{"compound": "Ba3ScPtBi4", "space_group": "#12", "system": "spin polarisation off", "method": "r2SCAN meta-GGA", "formation energy from the elements [eV atom⁻¹]": -0.93}
{"compound": "Ta4Ni7Ir7Se2", "space_group": "#71", "method": "r²SCAN+rVV10", "mean atomic volume [A^3/atom]": 14.6}
{"compound": "RuPoBr6", "space_group": "#2", "method": "HSE06+D3", "mean atomic volume [A^3/atom]": 30.3}
{"compound": "Y7B3", "space_group": "#47", "method": "r2SCAN meta-GGA", "mean atomic volume [A^3/atom]": 23.8}
{"compound": "Ag2HfSiO5", "space_group": "#139", "method": "r2SCAN meta-GGA", "magnetization M [μB/atom]": 0.00}
{"compound": "Cu3HgS8", "space_group": "#12", "method": "r²SCAN+rVV10", "mean atomic volume [A^3/atom]": 17.5}
{"compound": "K3Mn5Al2O14", "space_group": "#8", "method": "r²SCAN+rVV10", "G [GPa]": 39, "Young's modulus [GPa]": 102}
{"compound": "Tl2MoO6", "space_group": "#15", "method": "PET-MAD, harmonic, on a structure that the potential relaxed and DFT didn't", "lowest zone-center optical phonon frequency (MLIP, imaginary shown as negative) [1/cm]": -3, "highest Γ-point phonon frequency without LO-TO splitting (machine-learning potential) [1/cm]": 879, "lowest vibrational wavenumber among modes that double the unit cell (machine-learned force field, negative when imaginary) [1/cm]": 13, "highest phonon wavenumber calculated with a machine-learning force field [1/cm]": 885}
{"compound": "YBiIrSe5", "space_group": "#6", "method": "r²SCAN+rVV10", "remark": "the magnetic order is undecided", "maximum magnetic moment on an individual atom [μ_B]": 0.07, "net magnetization [T]": 0.00, "absolute value of the spin polarization at EF [%]": 7, "energy of the lowest non-ferromagnetic order relative to the ferromagnetic state [meV per magnetic atom]": 1}
{"compound": "SrHfTa2O6", "space_group": "Pmmm", "method": "r²SCANh", "calculated band gap [eV]": 0.27}
{"compound": "Ru2O5", "space_group": "C2/c", "method": "r²SCAN+rVV10", "maximum magnetic moment on an individual atom [μ_B]": 0.95, "net magnetization [T]": 0.00, "absolute value of the spin polarization at EF [%]": 0.00, "energy of the lowest non-ferromagnetic order relative to the ferromagnetic state [meV per magnetic atom]": -100.7}
{"compound": "ScVN2", "space_group": "#227", "method": "r2SCAN meta-GGA", "calculated density [g/cm^3]": 5.12, "decomposition energy (negative if stable) [meV/atom]": 54}